Task: estimate the HSE result for Ca2Cu3Ga [P63/mmc].
Answer: DOS within ~0.4 eV of E_F 0.335 states/eV per atom

Q: What does r²SCAN+SOC give for neutral Pd on the Zn site (8-fold site) in HfPdZn4 [P4/mmm] (24 atoms/cell)?
A: The DOS within ~0.4 eV of E_F is 0.442 states/eV per atom.

Task: estimate the r²SCAN result for Ti6PtGe2 [P-62m].
Answer: DOS within ~0.4 eV of E_F 0.924 states/eV per atom

Task: estimate the r²SCAN result for a neutral In-on-Ag antisite (site 3 of 8) in AuAg8In3 [P3m1] (48-atom cell) (remark: doubtful).
Answer: DOS within ~0.4 eV of E_F 0.241 states/eV per atom

Q: What does r²SCAN give for a neutral Zn vacancy in Mg2YPd4Zn [R-3m] (32 atoms/cell)?
A: The DOS within ~0.4 eV of E_F is 0.407 states/eV per atom.

Q: What does BEEF-vdW give for a Ba-for-Sr substitution in Sr2AgCu3Sb4 [C222] (1/6 substitution)?
A: The DOS within ~0.4 eV of E_F is 0.315 states/eV per atom.

Task: estimate the optB88-vdW result for a neutral Cu-on-Y antisite in MgYCu4 [F-43m] (24-atom cell).
Answer: DOS within ~0.4 eV of E_F 0.468 states/eV per atom

Q: What does HSE give for an Ag-for-Ni substitution in Y12Ni6Sn [Im-3] (1/12 substitution)?
A: The DOS within ~0.4 eV of E_F is 0.632 states/eV per atom.

Q: What does GGA-PBEsol give for a neutral Pt vacancy (next to 10 Pt and 2 Sb) in Pt7Sb [Fm-3m] (32-atom cell)?
A: The DOS within ~0.4 eV of E_F is 0.948 states/eV per atom.

Task: estimate the HSE result for a Zn-for-Ga substitution in La6AuGa [C2/m] (1/4 substitution) (remark: doubtful: the cells may differ in a second way, such as a distortion that only some of them made, so their differences needn't come from the stated change).
Answer: DOS within ~0.4 eV of E_F 1.005 states/eV per atom

Task: estimate the r²SCAN+SOC result for Bi substituting for Sn (next to 6 Pd and 3 Pt) in PdPtSn [P-62m] (1 in 9).
Answer: DOS within ~0.4 eV of E_F 0.244 states/eV per atom

Task: estimate the GGA-PBEsol result for neutral Zr on the Ge site in Zr5Ge2Sb [Fmmm] (32 atoms/cell).
Answer: DOS within ~0.4 eV of E_F 0.790 states/eV per atom

Task: estimate the r²SCAN+SOC result for a Be-for-Cu substitution in auricupride (AuCu3) (1/24 substitution) (remark: doubtful).
Answer: DOS within ~0.4 eV of E_F 0.292 states/eV per atom

Q: What does GGA-PBEsol give for MnFePt2Ni4 [Pmm2]?
A: The DOS within ~0.4 eV of E_F is 0.796 states/eV per atom, the electron spin polarization in an energy window around E_F is -15.39 % and the max. atomic spin moment m_s is 3.460 Bohr magnetons.

Q: What does HSE give for neutral Ba on the Al site (5-fold site) in BaAuAl6 [P4/mmm] (32 atoms/cell)?
A: The DOS within ~0.4 eV of E_F is 0.278 states/eV per atom.

Q: What does r²SCAN give for an In-for-Ga substitution in Mn3Ga [P21/m] (1/8 substitution) (remark: doubtful: the cell isn't fully relaxed)?
A: The DOS within ~0.4 eV of E_F is 0.714 states/eV per atom, the total magnetization of the cell is 0.071 Bohr magnetons and the max. atomic spin moment m_s is 3.887 Bohr magnetons.